formula	symmetry	case	functional	remark	result
TaNb<sub>2</sub>Cr<sub>2</sub>N<sub>5</sub>	Imm2	under 15 GPa pressure	HLE17	-	calculated VBM–CBM gap 0.00 eV
Sc3Ru4Sb	R-3m	-	r²SCAN	-	lattice constant a 4.527 angstrom; c-axis lattice parameter 22.02 angstrom; crystal density 8.426 g/cm^3; mean nearest-neighbour (NN) spacing 2.714 angstrom
MnRh<sub>2</sub>In	P4/mmm	biaxially strained by +1% in the (001) plane	PBEsol	without LO-TO splitting	highest phonon wavenumber at q = 0 (without LO–TO splitting) 244 cm^-1
MnGe	Pm-3m	-	PBEsol+DMFT	-	maximum long-time d-shell magnetic moment in the paramagnetic phase 3.302 μ_B; largest instantaneous d-shell moment m<sub>inst</sub> 3.496 μ_B
TaVNi<sub>4</sub>	Pmmn	-	HISS	-	calculated VBM–CBM gap 0.00 eV
CdTl<sub>4</sub>P<sub>4</sub>Se	R3m	ε_[1-100] = +3.6%, uniaxial	BEEF-vdW	-	calculated VBM–CBM gap 0.00 eV
K<sub>2</sub>SrZn<sub>2</sub>Se<sub>3</sub>S	P1	ordered P1 structure with 44% unlike-atom pairs	HSE06	-	ΔH<sub>f</sub> -1.33 eV per atom
Ta<sub>3</sub>MoO<sub>8</sub>	I4/mmm	-	r²SCAN	-	ΔH<sub>f</sub> -2.45 eV per atom
C14H12N2S4	P-1	-	r2SCAN+D4	doubtful	CBM effective mass 2.12 m_0
MnTe2	R-3m	-0.8% biaxial strain in the (0001) plane	rev-vdW-DF2	-	calculated VBM–CBM gap 0.00 eV
Ba2AlP2	Cmc21	on the lattice of Ba2InP2	HSE06	-	calculated VBM–CBM gap 0.00 eV
ScSiS3	R-3	-	HSE06+D3	-	cell volume per atom 21.7 Å³/atom
ScSeCl	Pmmn	on the lattice of ScSCl	HSE06+D3	-	calculated VBM–CBM gap 2.11 eV
Cr3Mo3Sn2	R-3	-	PBEsol	-	cell volume per atom 14.8 Å³/atom
TlCrF6	R-3	-	HSE06	-	calculated VBM–CBM gap 3.26 eV
RaSnF6	R-3	-	HSE06	-	single-crystal elastic constant C33 82.96 GPa; single-crystal elastic constant C44 14.32 GPa; polycrystalline Poisson's ratio ν (Hill average) 0.160; longitudinal sound speed in the polycrystalline material 2.923 km/s; S-wave velocity of the polycrystalline material 1.860 km/s; Debye temperature from elastic wave velocities 241.2 K
GeBiTe<sub>3</sub>	R-3	-	HSE06+D3	-	crystal density 6.498 g/cm^3; mean nearest-neighbour (NN) spacing 2.664 angstrom; lattice constant a 7.343 angstrom; c-axis lattice parameter 21.82 angstrom; mean distance between the germanium site and the 4 closest atoms 2.542 angstrom
ZrSnPtSe<sub>6</sub>	P3m1	biaxially strained by +3% in the (0001) plane	rVV10	-	cell volume per atom 25.6 Å³/atom
NbCr<sub>5</sub>	Cmmm	-	PBEsol	-	near-Fermi-level density of states (DOS, window half-width ≈ 0.2 eV) 0.635 states/eV per atom
Ca3Ag2Sn2As4	P-3m1	+1% biaxial strain in the (0001) plane	r2SCAN+rVV10	-	(0001) out-of-plane strain -0.693 %
LuPt2Al2	P4/nmm	+2% uniaxial strain along [110]	r²SCAN	-	lattice constant a 4.117 angstrom; c-axis lattice parameter 10.55 angstrom; crystal density 11.50 g/cm^3; mean nearest-neighbour (NN) spacing 2.586 angstrom; shortest Al nearest-neighbour distance 2.414 angstrom; distance from Al to its farthest first-shell neighbor 2.528 angstrom
Ru	Fm-3m	biaxially strained by +0.5% in the (111) plane	r²SCAN	-	near-Fermi-level density of states (DOS, window half-width ≈ 0.2 eV) 1.046 states/eV per atom; average Fermi velocity 7.030 10⁵ m/s; E(ε) − E(0) 1.520 meV atom⁻¹; mean biaxial stress (tension positive) 3.558 GPa
KPH	P1	-	PBEsol	doubtful	hole conductivity effective mass (directional harmonic mean) 1.783 m_0
ScV<sub>2</sub>	P6/mmm	biaxially strained by +1% in the (0001) plane	rSCAN	-	cell volume per atom 16.6 Å³/atom
Ti<sub>5</sub>Cu<sub>4</sub>Pt	P4/mmm	-	r²SCAN	-	ΔH<sub>f</sub> -0.25 eV per atom
Al<sub>7</sub>N<sub>3</sub>Sb<sub>2</sub>As<sub>2</sub>	P1	-	r²SCAN	doubtful	CBM effective mass 0.35 m_0
B3 BeS	-	(001) biaxial strain, ε<sub>∥</sub> = +2%, ε<sub>⊥</sub> = 0	TPSS	-	hole conductivity effective mass (directional harmonic mean) 0.532 m_0
In3Se	I4/mmm	-	PBEsol	-	ΔH<sub>f</sub> -0.11 eV per atom
RhGe2	Fm-3m	-	vdW-DF3-opt2	-	ΔH<sub>f</sub> -0.27 eV per atom
TaMn<sub>4</sub>Mo<sub>5</sub>	P4/mmm	-	PET-OMat-S (machine-learned potential)	-	compression modulus 174 GPa
Mo<sub>3</sub>Co<sub>2</sub>Cu<sub>3</sub>	R32	with the lattice vectors of Mo<sub>3</sub>Ir<sub>2</sub>Cu<sub>3</sub>	PBEsol	-	magnetization M 0.09 μB per atom
BaOsF<sub>6</sub>	R-3m	-	r2SCAN+D3(BJ)-ATM	-	cell volume per atom 14.6 Å³/atom